formula	space group	case	functional	remark	result
Pb4Zr3TiO12	Pm	(021) surface	r²SCAN	-	E_surf 0.99 J m⁻²
Hg2SiTe4 (001)	I-4, No. 82	-	r2SCAN+rVV10	-	E_surf 0.33 J m⁻²
Lu2BaTe4	Pnma, No. 62	-	r2SCAN+rVV10	-	net spin moment 0.00 μB per atom
Ca2P6O17	P21, No. 4	-	DD-r2SCANH	-	calculated band gap 10.30 eV
cryolite-type ErK3F6	P21/c, No. 14	-	r²SCAN	-	energy of the self-trapped hole level above the valence band maximum 5.26 eV; EST (hole) 2.18 eV; activation energy for hole hopping 0.183 eV
ordered Hf0.5Ti0.5N (31-1)	C2/m, No. 12	-	r²SCAN	-	WF 2.33 eV
Ag2CaTe2	Pnma, No. 62	-	r2SCAN+rVV10	-	mean atomic volume 27.0 A^3/atom
Nd2BaS4 (100)	I-42d, No. 122	another cut	r2SCAN+rVV10	may be polar	E_surf 1.08 J m⁻²
Ba2GeSe4	P21/m	-	r²SCAN	-	net spin moment 0.00 μB per atom
ZnCd2Se2S	Cmc21, No. 36	interstitial beryllium (Be_i)	r2SCAN+rVV10	-	change in total magnetic moment of the cell on adding one Be atom 0.00 μ_B
Pt60Mg12O	C2, No. 5	no spin	r²SCAN	-	mass density 18.01 g/cm³; atomisation energy per atom 5.40 eV/atom; total density of states (TDOS) at EF 0.719 per eV per atom
HfCuSi2	P4/nmm	compare: mixture	RPBE	-	V0 (RPBE) 15.64 A^3/atom; RPBE formation energy -0.438 eV/atom
Ga2CuAsS2 (116)	I-4m2, No. 119	-	r²SCAN	-	CH4 adsorption energy ΔE_ads in the molecular state from r2SCAN -0.11 eV
SnInTe2 (0001)	R-3m, No. 166	-	r2SCAN+rVV10	-	E_surf 0.39 J m⁻²
PtNb2Te7	C2/m, No. 12	-	r2SCAN+D4	-	weighted surface energy γ̄ (Wulff shape) 0.31 J m⁻²; percentage of total facet area from the dominant form in the equilibrium morphology 57 %; Wulff shape flatness 2.5; elongation of the equilibrium crystal habit 1.39; sphericity Ψ of the equilibrium particle shape 0.74; energy of formation of a 5 nm nanocrystal -0.379 eV/atom
Ir7Co24Sc16As	C2/m, No. 12	-	r²SCAN	-	mean atomic volume 14.4 A^3/atom